- CaAuAl (P-62m, #189), (10-10) surface plane, d_slab = 12.3 Å: SOGGA density of states within about 0.2 eV of the Fermi level 0.563 states/eV per atom
- In3NAsSb (Cm, #8), neutral missing indium atom (v_In) (site 2 of 3), simulation box of 36 atoms: MS1 density of states within about 0.4 eV of the Fermi level 0.163 states/eV per atom
- Mg2Fe3P (R-3m, #166): PBEsol+DMFT (remark: not the ground state) largest lasting moment of a d shell in the paramagnet 1.341 μB, largest instantaneous moment of a d shell 2.081 μB
- AuI (Cmme), S substituting for I, 1 in 16: r2SCAN+D3(BJ) (remark: doubtful: the moment doesn't fit the electron count, so bands are partly filled on this k-mesh) net spin moment of the cell 0.704 μB, largest spin moment on one atom 0.339 μB
- La2Pd3ZnSn4 (C222, #21), germanium dopant on a tin site (Ge_Sn) (site 1 of 3), substitution level 1/12: PBEsol substitution energy 0.09 eV
- Ta2WV3C6 (C2/m, #12), neutral antisite tantalum on the vanadium sublattice (Ta_V) (site 2 of 2), simulation box of 24 atoms: r2SCAN density of states within about 0.4 eV of the Fermi level 0.402 states/eV per atom
- La5Ag4Al (P4/mmm, #123), (101) surface plane, d_slab = 11.0 Å: PBEsol work function 3.16 eV
- SnPb7S2Se2Te4 (I4mm, #107): rMS-RPBEl (remark: doubtful: it includes the strain energy of another functional's geometry) energy of mixing from Pb4SSeTe2 and Sn4SSeTe2 in the P4mm structure -2.741 meV/atom
- RbAgAu2Se2 (C2/m, #12): HSE06 computed band gap 2.32 eV
- BaSrZnP2 (Cmc21), (110) surface, 8.2 Å film: PBEsol electron affinity 1.66 eV
- V7Pt (I4/mmm), (100) surface, 6.3 Å film: r2SCAN mean distance to the nearest neighbour 2.513 Å, distance between the film's outermost nuclei 4.241 Å, shortest distance between two atoms 2.457 Å
- Sb2SeTe2 (P2/m): PET-OMat-S+D3(BJ) (machine-learned potential) formation energy -0.16 eV/atom
- WMo3S7Te (Pm, #6): HSE06+D3(BJ) computed widest gap near the Fermi level 1.003 eV, computed gap between filled and empty levels 1.003 eV
- beta-potassium borohydride, (100) surface plane, d_slab = 9.3 Å: PBEsol computed band gap 5.39 eV
- YbAl3B4O12 (R32, #155), neutral missing aluminum atom (v_Al), 40-atom supercell, referenced to the pure elements: r2SCAN formation energy 14.37 eV
- Cu2Al4AsPSe4 (C222): r2SCAN bulk modulus 76 GPa
- Rb2LiAsO4 (Cmc21, #36), nitrogen dopant on an oxygen site (N_O) (site 3 of 3), substitution level 1/24: optB88-vdW net spin moment of the cell 1 μB, largest spin moment on one atom 0.734 μB
- Pb3SnS4 (P21/m, #11), antimony dopant on a lead site (Sb_Pb) (site 2 of 3), substitution level 1/12: r2SCAN lattice constant a 7.290 Å, lattice constant b 4.225 Å, lattice constant c 13.90 Å, mean distance from the doped site to its 6 nearest neighbours 2.877 Å, change in volume per atom -0.564 %
- NaF3 (R-3m, #166): HSE06 computed widest gap near the Fermi level 4.239 eV, computed gap between filled and empty levels 4.239 eV
- Ru2Ir3Co2 (C2/m, #12): vdW-DF2 computed band gap 0.00 eV
- TiRhAs (Pnma, #62), zirconium dopant on a titanium site (Zr_Ti), with 25% zirconium: optPBE-vdW (remark: doubtful: the average over energy may be far from the value at the Fermi level itself, and can even change the other way) density of states within about 0.4 eV of the Fermi level 0.453 states/eV per atom
- Ca4TeSF4 (Cmmm): rSCAN computed band gap 2.85 eV
- BaMgBiH (P4/nmm, #129), (100) surface plane, d_slab = 7.1 Å: PBEsol surface energy 0.66 J/m2
- Rh2CoAl3 (P4/mmm, #123), (101) surface plane, d_slab = 11.1 Å: HISS (remark: doubtful) work function 3.94 eV
- MoPtNi2 (Pnma, #62), aluminum dopant on a platinum site (Al_Pt), substitution level 1/8: r2SCAN density of states within about 0.4 eV of the Fermi level 0.747 states/eV per atom
- Sc2ZrAl6 (P6/mmm), Ta substituting for Zr, 1 in 6: LDA density of states within about 0.4 eV of the Fermi level 0.402 states/eV per atom
- Ga3AlP2Sb2 (Amm2, #38), neutral missing aluminum atom (v_Al), 32-atom supercell, referenced to the pure elements: r2SCAN+SOC formation energy 2.81 eV
- ScCuIn (P63/mmc, #194), (11-20) surface plane, d_slab = 6.7 Å: r2SCAN+SOC (remark: doubtful) density of states within about 0.2 eV of the Fermi level 0.846 states/eV per atom
- Y5ErO9 (P31m, #157), middle one of the dopant pairs: HSE06 net spin moment of the cell 6 μB, largest spin moment on one atom 2.966 μB
- La2Cu2O5 (Pbam, #55), cadmium dopant on a copper site (Cd_Cu), substitution level 1/8: r2SCAN+rVV10 (remark: doubtful: the cells may be in different spin or electronic states, so their differences needn't come from the stated change) substitution energy 0.23 eV
- MnFe3 (P63/mmc, #194), (0001) surface plane, d_slab = 7.8 Å: PBEsol (remark: doubtful) computed band gap 0.00 eV
- Sr5Bi3 (P63/mcm, #193), barium dopant on a strontium site (Ba_Sr) (3-fold site), substitution level 1/20: PET-MAD-S 1.6 (machine-learned potential) substitution energy -0.04 eV